W substituting for Ga together with added F near the amorphous SiO2/amorphous InGaZnO4 interface (structural model 2), 6.8 Å into the amorphous InGaZnO4 from interface 1 / HISS (remark: one site in one model; includes a wider rearrangement of the stack; not checked against measurements) / passivation reaction energy at the midgap Fermi level of amorphous InGaZnO4, chemical potential set by F2 molecules (negative if exothermic) -2.31 eV / ΔE_pass for HF → passivated defect + 1/2 H2, E_F at midgap of a-InGaZnO4 (negative = exothermic) 0.73 eV
Sn_Ga with added F near the a-Al2O3/a-InGaZnO4 interface, 6.9 Å into the amorphous InGaZnO4 from interface 1 / HSE06 (remark: one site in one model; includes a wider rearrangement of the stack; not checked against measurements) / passivation reaction energy at the midgap Fermi level of amorphous InGaZnO4, chemical potential set by F2 molecules (negative if exothermic) -1.63 eV / ΔE_pass for HF → passivated defect + 1/2 H2, E_F at midgap of a-InGaZnO4 (negative = exothermic) 1.27 eV